First-principles data

* Pt2Au2Cu3 in P-1, neutral antisite platinum on the copper sublattice (Pt_Cu) (next to 4 Au, 6 Cu and 2 Pt), 28-atom supercell, referenced to the pure elements: HSE (remark: doubtful: it includes the strain energy of another functional's geometry) defect formation energy 0.2 eV